Computed values

Calculations on neutral Al on the Pd site (site 1 of 5) in Sc3Pd12Al [P4/mmm] (32-site supercell, all Δμ = 0 relative to the elemental phases) with PBEsol yield an energy of formation of -0.9 eV.
Calculations on the (110) surface of SrV3O8 [C2/m] (14.0 Å film) with HISS (remark: doubtful: it includes the strain energy of another functional's geometry) yield a surface energy γ of 1.1 J/m².
With MACE-MPA-0 (machine-learned potential), we obtain for La3Bi2Te [P-3m1] a bulk modulus B of 48 GPa.
Calculations on Sc4TiN4 [I4/m] with PBEsol yield a density of electronic states g(E) within roughly 0.2 eV on either side of the Fermi level of 0.376 states/eV per atom, a polycrystalline shear modulus in the Voigt-Reuss-Hill approximation of 128.6 GPa, a Young's modulus E in the Hill approximation of 311.4 GPa, an elastic stiffness c11 of 354.4 GPa, an elastic stiffness c12 of 85.25 GPa and an elastic stiffness c13 of 93.48 GPa.
Calculations on Ag substituting for Cu in WPt6Cu [P4/mmm] (1 in 4) with PBEsol yield a density of electronic states g(E) within roughly 0.4 eV on either side of the Fermi level of 0.716 states/eV per atom.
Calculations on Ba2GeO4 (001) [I4/mmm] (6.5 Å thick) with HSE06 yield a conduction band minimum below the vacuum level of 0.7 eV.
Calculations on neutral Ta on the Zn site in TaZnAl2 [P4/mmm] (32-site supercell, all Δμ = 0 relative to the elemental phases) with r²SCAN yield an energy of formation of 0.1 eV.
Calculations on Cd on the Al site in BaCuZnAl [R3m] (site fraction 1/8) with r²SCAN+SOC (remark: doubtful: it includes the strain energy of another functional's geometry) yield a substitutional energy of 0.4 eV.